Computed values

| formula | space group | system | method | remark | ionization energy [eV] |
|---|---|---|---|---|---|
| BiSbTe3 | - | neutral Te monovacancy (next to 3 Bi and 3 Sb) in a sheet, 20-atom supercell | PBE0@PBE | doubtful | 5.2 |
| (11-20) rhombohedral In4GaAs3Sb2 surface | R3m | 4.4 Å slab | HSE12+SOC | - | 5.5 |
| AlSe | - | 2D sheet | HSE06@PBE | - | 5.7 |
| AlSCl | P3m1 | sheet, 2 layers | r2SCAN | doubtful | 8.2 |
| rhombohedral CaMgP2Se6 | R3 | 2D sheet, number of layers: 1 | MGGAC | - | 6.9 |
| (1 0 0) monoclinic In5GaP6 surface | C2 | 6.2 Å slab | PBEsol | - | 5.2 |
| (11-20) rhombohedral BeHgZn2S4 surface | R3m | 9.4 Å slab | HSE06 | - | 6.4 |
| (1 0 0) orthorhombic Ba4BiI5 surface | Immm | 5.2 Å slab | r2SCAN | - | 3.8 |
| (0 1 0) monoclinic Si2CGe surface | Cm | 6.6 Å slab | r2SCAN | - | 4.9 |
| (1 0 0) orthorhombic PbBrI surface | Pnma | 8.7 Å slab | PBEsol+D3(BJ) | - | 5.6 |
| FeTi2O5 | Cmcm | (001) surface, 20.0 Å film | r²SCAN+rVV10 | - | 4.0 |
| orthorhombic Sn2ZnO3 | Pmmn | 2D sheet, number of layers: 1 | r²SCAN+D3(BJ) | - | 5.5 |
| (11-20) hexagonal NaBC surface | P63/mmc | 5.6 Å slab | r²SCAN+D3(BJ)-ATM | - | 3.0 |
| rhombohedral CaGe2As2 | R-3m | 2D sheet, 2 layers thick | rVV10 | - | 4.1 |
| (1 0 0) stannite-type Cu2HgGeTe4 surface | - | 6.1 Å slab | r2SCAN | - | 5.1 |
| (1 0 0) tetragonal Ga2BAs3 surface | I-4m2 | 9.4 Å slab | r2SCAN | - | 4.8 |